{"compound": "GeSb2Se2Te2", "system": "freestanding sheet, +3.6% in-plane biaxial strain", "method": "r²SCAN", "remark": "doubtful", "ionization potential (IP) [eV]": 4.64}